DFT-PBEsol gives the (100) surface of Ga2Al2P3Cl3 in C2 (15.4 Å film) a mean distance to the nearest neighbour of 2.349 Å, a distance between the film's outermost nuclei of 14.06 Å and a shortest distance between two atoms of 2.275 Å. DFT-PBE predicts that the NaLaTi$_2$O$_6$ (100) surface in I$\bar{4}$2m (film thickness 5.5 Å) has a mean distance to the nearest neighbour of 1.963 Å, a distance between the film's outermost nuclei of 4.537 Å and a shortest distance between two atoms of 1.776 Å.